{"formula": "BaPb2AtF5", "sg": "P4/nmm", "xc": "r²SCAN", "occupation n_6p per At atom": 5.4, "mean energy of the filled astatine 6p states measured from the valence band edge [eV]": -1.00, "occupation n_2p per F atom": 5.7, "mean energy of the filled fluorine 2p states measured from the valence band edge [eV]": -4.04}
{"formula": "Na3Tl4AgCl8", "sg": "#166", "xc": "r2SCAN+rVV10", "occupation n_6s per Tl atom": 1.9, "mean energy of the filled thallium 6s states measured from the valence band edge [eV]": -3.88, "occupation n_6p per Tl atom": 0.8, "occupation n_4d per Ag atom": 9.9, "mean energy of the filled silver 4d states measured from the valence band edge [eV]": -1.80, "occupation n_3p per Cl atom": 5.6}
{"formula": "Sr2CdUO6", "sg": "#14", "xc": "r²SCAN", "occupation n_2p per O atom": 4.9, "mean energy of the filled oxygen 2p states measured from the valence band edge [eV]": -1.98}
{"formula": "Cr4GaC2S", "sg": "#187", "xc": "r²SCAN", "occupation n_2p per C atom": 3.4, "occupied C 2p band center relative to the Fermi level [eV]": -4.38, "occupation n_3p per S atom": 4.6, "occupied S 3p band center relative to the Fermi level [eV]": -5.22}
{"formula": "AgZr6N4", "sg": "#63", "xc": "r²SCAN", "occupation n_4d per Ag atom": 9.6, "occupied Ag 4d band center relative to the Fermi level [eV]": -5.75, "occupation n_4d per Zr atom": 2.7, "occupied Zr 4d band center relative to the Fermi level [eV]": -3.02, "occupation n_2p per N atom": 4.1, "occupied N 2p band center relative to the Fermi level [eV]": -5.10}
{"formula": "LaYMgZn", "sg": "#99", "xc": "r²SCAN", "occupation n_3d per Zn atom": 9.9, "occupied Zn 3d band center relative to the Fermi level [eV]": -7.12}
{"formula": "La2PdPt3In2", "sg": "#156", "xc": "r²SCAN", "occupation n_5d per La atom": 2.1, "occupied La 5d band center relative to the Fermi level [eV]": -2.79, "occupation n_4f per La atom": 0.2, "occupied La 4f band center relative to the Fermi level [eV]": -2.41, "occupation n_4d per Pd atom": 9.3, "occupied Pd 4d band center relative to the Fermi level [eV]": -3.03}
{"formula": "BaVO(H2PO4)(PO4)·H2O", "sg": "P21/c", "xc": "r2SCAN+U", "occupation n_3p per P atom": 1.1, "mean energy of the filled phosphorus 3p states measured from the valence band edge [eV]": -6.56, "occupation n_2p per O atom": 5.0, "mean energy of the filled oxygen 2p states measured from the valence band edge [eV]": -4.28}
{"formula": "Ni4RhPt4", "sg": "#139", "xc": "r²SCAN", "occupation n_3d per Ni atom": 8.7, "occupied Ni 3d band center relative to the Fermi level [eV]": -2.21, "occupation n_4d per Rh atom": 8.2, "occupied Rh 4d band center relative to the Fermi level [eV]": -3.18, "occupation n_5d per Pt atom": 9.0, "occupied Pt 5d band center relative to the Fermi level [eV]": -3.67}
{"formula": "MnPt9Ga2", "sg": "#123", "xc": "r²SCAN", "occupation n_4p per Ga atom": 2.1, "occupied Ga 4p band center relative to the Fermi level [eV]": -5.01}
{"formula": "Cs3KCa2F9", "sg": "#164", "xc": "r²SCAN", "occupation n_5p per Cs atom": 5.9, "occupied Cs 5p band center relative to the Fermi level [eV]": -4.59, "occupation n_3p per K atom": 6.0, "occupied K 3p band center relative to the Fermi level [eV]": -8.87, "occupation n_2p per F atom": 5.7, "occupied F 2p band center relative to the Fermi level [eV]": -0.68}
{"formula": "Zr2PdZn6", "sg": "#164", "xc": "r²SCAN", "occupation n_4d per Zr atom": 3.6, "occupied Zr 4d band center relative to the Fermi level [eV]": -1.74, "occupation n_4d per Pd atom": 9.4, "occupied Pd 4d band center relative to the Fermi level [eV]": -3.53, "occupation n_3d per Zn atom": 10, "occupied Zn 3d band center relative to the Fermi level [eV]": -7.52}
{"formula": "Mg2NbPd3Sb3", "sg": "#9", "xc": "r²SCAN", "occupation n_4d per Nb atom": 4.2, "mean energy of the filled niobium 4d states measured from the valence band edge [eV]": -2.63, "occupation n_4d per Pd atom": 9.3, "mean energy of the filled palladium 4d states measured from the valence band edge [eV]": -4.14, "occupation n_5s per Sb atom": 1.6, "mean energy of the filled antimony 5s states measured from the valence band edge [eV]": -10.05}
{"formula": "C13H17NO4", "sg": "P-1", "xc": "r2SCAN+rVV10", "occupation n_2p per C atom": 2.8, "mean energy of the filled carbon 2p states measured from the valence band edge [eV]": -4.44, "occupation n_1s per H atom": 0.7, "mean energy of the filled hydrogen 1s states measured from the valence band edge [eV]": -5.30, "occupation n_2p per O atom": 4.6, "mean energy of the filled oxygen 2p states measured from the valence band edge [eV]": -3.96}
{"formula": "ordered In0.25Al0.75Sb", "sg": "#215", "xc": "r2SCAN+rVV10", "occupation n_5s per In atom": 1.1, "mean energy of the filled indium 5s states measured from the valence band edge [eV]": -5.84, "occupation n_5p per In atom": 1.9, "occupation n_3p per Al atom": 1.9, "occupation n_5s per Sb atom": 1.4, "mean energy of the filled antimony 5s states measured from the valence band edge [eV]": -9.41}
{"formula": "Mn4CuZnN2", "sg": "#38", "xc": "r²SCAN", "occupation n_2p per N atom": 4.4, "occupied N 2p band center relative to the Fermi level [eV]": -5.61}
{"formula": "CaHfAu2", "sg": "#123", "xc": "r²SCAN", "occupation n_5d per Hf atom": 3.2, "occupied Hf 5d band center relative to the Fermi level [eV]": -3.11, "occupation n_5d per Au atom": 9.6, "occupied Au 5d band center relative to the Fermi level [eV]": -5.29}
{"formula": "CaLa3Bi2", "sg": "#115", "xc": "r2SCAN+rVV10", "occupation n_5d per La atom": 2.3, "occupied La 5d band center relative to the Fermi level [eV]": -1.54, "occupation n_4f per La atom": 0.1, "occupied La 4f band center relative to the Fermi level [eV]": -1.38, "occupation n_6s per Bi atom": 1.6, "occupied Bi 6s band center relative to the Fermi level [eV]": -10.93}
{"formula": "La2RhGa2", "sg": "#12", "xc": "r²SCAN", "occupation n_5d per La atom": 2.0, "occupied La 5d band center relative to the Fermi level [eV]": -2.05, "occupation n_4f per La atom": 0.2, "occupied La 4f band center relative to the Fermi level [eV]": -1.53, "occupation n_4d per Rh atom": 8.3, "occupied Rh 4d band center relative to the Fermi level [eV]": -2.57}
{"formula": "AgCoTe4", "sg": "#12", "xc": "r2SCAN+rVV10", "occupation n_5p per Te atom": 4.2, "occupied Te 5p band center relative to the Fermi level [eV]": -3.46}
{"formula": "LaAu2Ga3", "sg": "#12", "xc": "r²SCAN", "occupation n_5d per La atom": 2.2, "occupied La 5d band center relative to the Fermi level [eV]": -2.43, "occupation n_4f per La atom": 0.2, "occupied La 4f band center relative to the Fermi level [eV]": -1.70, "occupation n_5d per Au atom": 9.5, "occupied Au 5d band center relative to the Fermi level [eV]": -5.29}
{"formula": "CoPtSe4", "sg": "#12", "xc": "r2SCAN+rVV10", "occupation n_3d per Co atom": 7.7, "occupied Co 3d band center relative to the Fermi level [eV]": -1.60, "occupation n_5d per Pt atom": 8.4, "occupied Pt 5d band center relative to the Fermi level [eV]": -4.02, "occupation n_4p per Se atom": 4.3, "occupied Se 4p band center relative to the Fermi level [eV]": -3.48}
{"formula": "Ba2Au4In2Al", "sg": "#139", "xc": "r²SCAN", "occupation n_5p per Ba atom": 6.0, "occupied Ba 5p band center relative to the Fermi level [eV]": -13.94, "occupation n_5d per Au atom": 9.7, "occupied Au 5d band center relative to the Fermi level [eV]": -4.70, "occupation n_5s per In atom": 1.5, "occupied In 5s band center relative to the Fermi level [eV]": -5.28}
{"formula": "Ca2PtCu3Ge4", "sg": "#115", "xc": "r²SCAN", "occupation n_5d per Pt atom": 9.1, "occupied Pt 5d band center relative to the Fermi level [eV]": -3.88, "occupation n_3d per Cu atom": 9.7, "occupied Cu 3d band center relative to the Fermi level [eV]": -3.54, "occupation n_4s per Ge atom": 1.6, "occupied Ge 4s band center relative to the Fermi level [eV]": -8.79}